Calculated properties

Crystal, Space group, Method, Volume-normalised absorption cross-section of a small spherical particle in water over 400–700 nm [μm²/μm³], Volume-normalised absorption cross-section of a small spherical particle in water over 700–1350 nm [μm²/μm³]
Sr2MgPtO6, Fm-3m, DFT (r2SCAN), 8.7, 22
Zr7Sn, Fm-3m, DFT (r2SCAN), 15, 5.3
CaIr3Ga2, P6/mmm, DFT (r2SCAN), 23, 3.3
BaPdZnSb2, P4/nmm, r2SCAN+rVV10, 15, 7.3
Ag5Au2Zn4, C2/m, DFT (r2SCAN), 21, 1.3
Ru6ZnSi5, Immm, DFT (r2SCAN), 9.9, 13
Pd8SbAs2, C2/m, DFT (r2SCAN), 20, 6.1
LuNiSn4, Cmmm, DFT (r2SCAN), 13, 3.6
CaBe13, Fm-3c, DFT (r2SCAN), 16, 3.9
PdSe, P63/mmc, DFT (r2SCAN), 34, 3.2
Sr2RhAg3Sn4, P-4m2, DFT (r2SCAN), 28, 4.8
Ca3RhZn3, C2/m, DFT (r2SCAN), 30, 5.8
Zr2RuB6, Pbam, DFT (r2SCAN), 13, 5.8
YScCuZn, F-43m, DFT (r2SCAN), 23, 8.6
NbV2Ir3, P4/mmm, DFT (r2SCAN), 7.8, 4.4
Zr4InGeN2, P-6m2, DFT (r2SCAN), 15, 5.8
BiSb3, R-3m, r2SCAN+rVV10, 7.2, 2.5
Hf4ZrCu, P4/mmm, DFT (r2SCAN), 17, 4.5
LaTa4Ge2, Cmmm, DFT (r2SCAN), 14, 5.4
Sc2CuSb, Amm2, DFT (r2SCAN), 16, 7.0
Rh3Ir, I4/mmm, DFT (r2SCAN), 6.3, 1.5
HoAuGe, P63mc, DFT (r2SCAN), 10, 2.0
Cu5ZnIn2, P4/mmm, DFT (r2SCAN), 17, 3.9
DyCuAs2, P4/nmm, DFT (r2SCAN), 16, 6.1